{"compound": "RhCoAl₂", "space_group": "#225", "system": "(110) face, 16.4 Å film", "method": "r2SCAN", "mean nearest-neighbor separation [Å]": 2.477, "film thickness (nucleus to nucleus) [Å]": 14.58, "closest atom–atom distance [Å]": 2.404}
{"compound": "InMnI3", "system": "(110) film, about 8 Å thick (on the ordered crystal's own axes), with Cl for the outermost I", "method": "PBEsol", "mean nearest-neighbor separation [Å]": 2.606, "geometric thickness (center to center of the outermost atoms) [Å]": 6.370, "nearest-neighbour separation between a substitutional atom and the host film [Å]": 2.224}